{"compound": "amorphous indium zinc oxide with an atomic In:Zn ratio of 2:1", "system": "In atom (bonded to 5 O; 3.01 Å from the defect) at an O vacancy (charge 0; the missing O was bonded to 3 In; nearest metals In at 1.7 Å, In at 2.3 Å, In at 2.5 Å, In at 3.0 Å and In at 3.2 Å)", "method": "LAK on r²SCAN geometries", "remark": "such values missed their lab check, which had only other elements; a learned potential made the glass; the structure isn't a minimum in HSE06", "¹¹⁵In NMR quadrupolar coupling parameter C_Q [MHz]": 116}
{"compound": "amorphous indium gallium oxide with an atomic In:Ga ratio of 3:1", "system": "In atom (bonded to 6 O; 3.96 Å from the defect) at an O vacancy holding one H (charge +1; as H on metal; the missing O was bonded to 3 In and 1 Ga; nearest metals In at 2.1 Å, Ga at 2.2 Å, In at 2.2 Å, In at 2.5 Å and In at 3.4 Å)", "method": "LAK on r²SCAN geometries", "remark": "such values missed their lab check, which had only other elements; a learned potential made the glass", "¹¹⁵In NMR quadrupolar coupling parameter C_Q [MHz]": -246}
{"compound": "amorphous In-Ga oxide (In:Ga = 2:1)", "system": "In atom (with a share of the trapped electrons; neighbours O at 2.15, 2.26 and 2.31 Å; nearest metal Ga at 2.86 Å; 1.5 Å from the defect) at an O vacancy (charge 0; the missing O was bonded to 1 In and 2 Ga; nearest metals In at 1.5 Å, Ga at 1.9 Å, In at 3.2 Å, Ga at 3.2 Å and Ga at 3.4 Å)", "method": "LAK on r²SCAN geometries", "remark": "such values missed their lab check, which had only other elements; a learned potential made the glass; includes a lasting rearrangement of the glass; the sign means little, as η is near 1", "¹¹⁵In NMR quadrupolar coupling parameter C_Q [MHz]": 371, "asymmetry ηQ of the quadrupole coupling tensor": 0.90}
{"compound": "amorphous In-Zn oxide (In:Zn = 5:1)", "system": "In atom (bonded to 6 O; to 7 O without the defect; 3.50 Å from the defect) at an O vacancy with one H 2.1 Å away (charge -1; as H on metal; the missing O was bonded to 3 In; the metals nearest to the vacant site are In at 1.7 Å, In at 1.8 Å, In at 2.2 Å, In at 3.6 Å and In at 3.9 Å)", "method": "r²SCAN", "remark": "such values missed their lab check, which had only other elements; a learned potential made the glass; the structure isn't a minimum in HSE06; metals trap two of the electrons, and in HSE06 such forms are almost never as stable as charge +1", "¹¹⁵In NMR quadrupolar coupling parameter C_Q [MHz]": 183, "asymmetry ηQ of the quadrupole coupling tensor": 0.53}
{"compound": "In2O3 with an amorphous structure", "system": "In atom (with a share of the trapped electrons; neighbours O at 2.14, 2.17, 2.19, 2.21 and 2.32 Å; nearest metal In at 3.00 Å; 2.94 Å from the defect) at interstitial H (charge -1; as a hydroxyl; nearest metals In at 2.3 Å, In at 2.6 Å, In at 2.7 Å, In at 2.9 Å and In at 3.0 Å)", "method": "r²SCAN", "remark": "such values missed their lab check, which had only other elements; a learned potential made the glass; metals trap two of the electrons, and in HSE06 such forms are almost never as stable as charge +1; includes a lasting rearrangement of the glass", "¹¹⁵In NMR quadrupolar coupling parameter C_Q [MHz]": -137, "asymmetry ηQ of the quadrupole coupling tensor": 0.85}